Simulation summary

Within DFT-r2SCAN, an O atom (bonded to 1 Ga and 2 Zn; 3.44 Å from the defect) at an O vacancy (charge 0; the missing O was bonded to 1 Ga and 2 Zn; nearest metals Zn at 1.8 Å, Zn at 2.4 Å, Ga at 3.5 Å, Zn at 3.6 Å and Zn at 3.6 Å) in InGaZnO4 with an amorphous structure (remark: such values missed their lab check; a learned potential made the glass; it may ionize in a larger cell; includes a lasting rearrangement of the glass) is found to have an oxygen-17 quadrupolar coupling C_Q of 2.90 MHz and a quadrupole asymmetry parameter η of 0.77.